Simulation summary

| crystal | space group | case | theory | remark | result | experimental value |
|---|---|---|---|---|---|---|
| rhombohedral NaInS2(10-11) surface | R-3m | outermost layer a half layer of Na, subsurface S, from the bulk band edges | r2SCAN | - | electron affinity 3.09 eV | - |
| famatinite-type Cu3AsSe4 | - | Cu hopping between interstitial positions, path: the easiest | r²SCAN on a learned potential's paths | - | migration barrier 0.15 eV | - |
| fergusonite YNbO4 | C2/c | substitutional Zr on the Y site, growth conditions giving the lowest defect formation energy | r²SCAN with HSE06 band edges | further charges may be stable | formation energy with Fermi level at valence band top (charge +1) -3.67 eV; formation energy with Fermi level at valence band top (charge 0) 0.57 eV | - |
| SrCuScSe3 | P21/m | F on Se's site, site 2e at 0.55 0.25 0.84 | r²SCAN with HSE06 band edges | - | transition level above valence band (+1/0) 1.27 eV; transition level below conduction band (+1/0) 0.03 eV | - |
| tetragonal SnGe2Si(101) surface | I-42d | outermost layer a half layer of Ge, subsurface Sn, from the bulk band edges | r2SCAN | - | ionization energy 4.43 eV | - |
| orthorhombic YMnSe3(101) surface | Pnma | outermost layer Se, subsurface Y | r2SCAN | - | work function 5.64 eV | - |
| monoclinic TaV2Se6 | C2/m | - | r²SCAN+rVV10 | - | exfoliation energy 20.5 meV/Å²; exfoliation energy 72 meV/atom; exfoliation energy from a better stacking 22.4 meV/Å²; layer states at Fermi level 0.18 per eV per atom; layer band overlap 0.33 eV | - |
| orthorhombic La3AlO6 | Cmc2_1 | substitutional Fe on the Al site | HSE06 | - | transition level above valence band (+2/+1) 0.56 eV; transition level below conduction band (+2/+1) 5.24 eV; transition level above valence band (+1/0) 0.87 eV; transition level below conduction band (+1/0) 4.93 eV; transition level above valence band (0/-1) 3.75 eV; transition level below conduction band (0/-1) 2.05 eV | - |
| Mg4TeSe2S | P-4m2 | (001) surface, ending in half a plane of Te over Mg, from the bulk band edges | r²SCAN+rVV10 | - | ionization energy 7.19 eV | - |
| CuAu-ordered GaAlAs2 | - | substitutional Mg on the Ga site | DD-RSH-CAM | - | transition level above valence band (0/-1) 0.04 eV; transition level below conduction band (0/-1) 1.97 eV | - |
| Dy2O2(CN2) | P-3m1 | (01-11) surface, ending in O over N, from the bulk band edges | HSE06 | 4f levels left out | ionization energy 6.43 eV | - |
| cubic K2LiGaF6 | Fm-3m | Ga-on-Li antisite | r²SCAN with HSE06 band edges | further charges may be stable | transition level above valence band (+2/0) 6.03 eV; transition level below conduction band (+2/0) 3.00 eV | - |
| B-Ta2O5 | C2/c | C on O's site, site 8f at 0.11 0.45 0.97 | r²SCAN with HSE06 band edges | - | zero phonon line (hole capture at charge +2) 2.68 eV; relaxation energy (hole capture at charge +2) 0.99 eV; mean phonon energy (hole capture at charge +2) 101 meV; classical barrier to nonradiative capture (hole capture at charge +2) 0.72 eV; emission peak if radiative (hole capture at charge +2) 1.69 eV; emission width at 300 K (hole capture at charge +2) 0.76 eV | - |
| monoclinic Hf2ZrSe6 | C2/m | - | HSE06 | - | computed layer band gap 1.25 eV | - |
| hexagonal La3NiAlS7(10-10) surface | P6_3 | outermost layer S, subsurface LaS, from the bulk band edges | r2SCAN | - | electron affinity 3.94 eV | - |
| tetragonal Ag2MgSnS4 | I-4 | Sn-on-Mg antisite | HSE06 | further charges may be stable | transition level above valence band (+2/+1) 0.98 eV; transition level below conduction band (+2/+1) 0.95 eV; transition level above valence band (+1/0) 1.14 eV; transition level below conduction band (+1/0) 0.79 eV | - |
| Y2Mg | Cmcm | (021) surface, ending in Mg over Y | r2SCAN | - | outer atoms move out from slab middle (Mg) -0.02 Å | - |
| orthorhombic Ta3AlC(001) surface | Cmcm | outermost layer TaAl, subsurface Ta and, on the other side, outermost layer Ta, subsurface C | r2SCAN | - | mean surface energy 2.56 J/m²; mean tensile surface stress averaged over directions 4.1 N/m | - |
| tetragonal Sr2ZnN2 | I4/mmm | Sr-on-Zn antisite, growth conditions giving the lowest defect formation energy | r²SCAN with HSE06 band edges | - | formation energy with Fermi level at valence band top (charge +1) 1.74 eV; formation energy with Fermi level at valence band top (charge 0) 2.29 eV; formation energy with Fermi level at valence band top (charge -1) 4.12 eV; formation energy with Fermi level at valence band top (charge -2) 6.39 eV | - |
| B6O | R-3m | (0001) surface, ending in O over 3 B, from the bulk band edges | r2SCAN | - | electron affinity 3.45 eV | - |
| Sr2CrN3 | P-1 | Si on N's site, site 2i at 0.31 0.92 0.49, in the growth that favours it most | r²SCAN with HSE06 band edges | - | formation energy with Fermi level in mid gap 3.31 eV | - |
| orthorhombic LaS2 | Pnma | S vacancy, Wyckoff 4c, x = 0.39, y = 0.25, z = 0.14 | r²SCAN with HSE06 band edges | - | transition level above valence band (+2/0) 0.33 eV; transition level below conduction band (+2/0) 0.97 eV | - |
| monoclinic Nb2SiTe4 | P2_1/c | substitutional Se on the Te site, 4e site at (0.12, 0.73, 0.88), most favorable growth conditions for the defect | r²SCAN+rVV10 with HSE06 band edges | - | formation energy with Fermi level in mid gap 0.07 eV | - |
| L12 TiAl3 | Pm-3m | dilute Zn solute | r2SCAN | it replaces Al; with a chemical potential of -0.22 eV for the replaced atom | heat of solution from its element -0.35 eV | - |
| Cu2Zn0.083Mg0.917SiSe4 | Pmn21 | random alloy | HSE06 | - | gaps to the conduction edge at other points (near k = (0, 0, 0.4)) 2.45 eV | - |
| 15R-SiC(11-20) surface | R3m | outermost layer SiC, subsurface SiC, from the bulk band edges | r2SCAN | - | electron affinity 3.78 eV | SiC (4H, P63mc): electron affinity = 3.8 eV (approximate value) |
| alpha-Ti | P63/mmc | dilute Sn solute | r2SCAN | it replaces Ti | heat of solution from its element -1.01 eV; heat of solution at saturation 0.36 eV; change of volume 3.3 Å³ per solute atom; strongest binding with a neighbouring vacancy 0.23 eV | - |
| RbZn2(HPO4)(PO4) | P-1 | (010) surface, ending in O over ZnO | r2SCAN | - | outer atoms move out from slab middle (O) 0.04 Å | - |
| Ag2CdSiTeSe3 | Cm | N on Se's site, site 2a at 0.85 0 0.7, in the growth that favours it most | r²SCAN+rVV10 with HSE06 band edges | - | formation energy with Fermi level in mid gap 2.78 eV | - |
| Co2Si | Pnma | dilute Al solute | r2SCAN | it replaces Si; with a chemical potential of -0.96 eV for the replaced atom | heat of solution from its element -0.39 eV | - |
| monoclinic Zr4CO(100) surface | P2/m | outermost layer 2 Zr, subsurface CO | r2SCAN | - | surface energy 1.89 J/m2 | - |
| Er2Ge2O7 | P41212 | interstitial Er | HSE06 | 4f levels left out | transition level above valence band (+3/+1) 3.55 eV; transition level below conduction band (+3/+1) 2.23 eV | - |